First-principles data

formula & symmetry & case & theory & result \\
\hline
TiNbMo2O6 & R3 & on the lattice of TiVMo2O6 & r²SCAN & electronic DOS in a window of about ±0.2 eV centered on the Fermi energy 0.224 states/eV per atom; largest on-site spin moment 1.719 μ_B \\
YAuOS & Cmme & +1% isotropic strain within the (001) plane & GW (G0W0@r²SCAN) & theoretical E$_g$^dir 0.970 eV \\
LuRuZn$_4$ & F$\bar{4}$3m & - & PET-OMAD-S (machine-learned potential) & ΔH$_f$ -0.29 eV per atom \\
Nb2Cr3Mo4 & P-3m1 & - & TM & electronic DOS in a window of about ±0.2 eV centered on the Fermi energy 0.572 states/eV per atom \\
Mg4LaAl3 & P4/mmm & on the lattice of Mg4LaGa3 & HSE & electronic DOS in a window of about ±0.2 eV centered on the Fermi energy 0.327 states/eV per atom; Voigt–Reuss–Hill shear modulus 33.50 GPa; polycrystalline Young's modulus (Hill) 84.97 GPa; second-order elastic constant C$_{11}$ 100.2 GPa; second-order elastic constant C$_{12}$ 40.95 GPa; second-order elastic constant C$_{13}$ 40.71 GPa \\
TaPt3 & Pm-3m & - & WC & electronic DOS in a window of about ±0.2 eV centered on the Fermi energy 1.283 states/eV per atom; average Fermi velocity 2.544 10⁵ m/s \\
Sr4Se3 & R-3m & - & rev-vdW-DF2 & electronic DOS in a window of about ±0.2 eV centered on the Fermi energy 0.146 states/eV per atom; Voigt–Reuss–Hill shear modulus 19.16 GPa; polycrystalline Young's modulus (Hill) 48.23 GPa; ν$_{VRH}$ 0.259; v$_L$ (polycrystal) 3.834 km/s; shear sound speed (polycrystalline) 2.188 km/s \\
MgIn$_2$Ga & I$\bar{4}$m2 & - & LDA & ΔH$_f$ -0.03 eV per atom \\
In$_4$NAs$_3$ & P3m1 & [0001] axis strained uniaxially by +3% & r²SCAN & V/N 25.4 A^3/atom \\
C$_{14}$H$_{14}$N$_4$O$_4$ & P$\bar{1}$ & +1.5% isotropic strain within the (001) plane & r²SCAN+D3(BJ) & elastic strain energy 0.208 meV atom⁻¹; ⟨σ$_∥$⟩ (tension positive) 0.236 GPa \\
Mo$_2$CrRhN & P4/mmm & - & TPSS & electronic DOS in a window of about ±0.2 eV centered on the Fermi energy 0.808 states/eV per atom; spin polarisation in the vicinity of the Fermi level -7.50 %; largest on-site spin moment 1.566 μ_B \\
InGa$_3$Al$_4$P$_8$ & R3m & - & HSE & theoretical E$_g$^dir 2.351 eV \\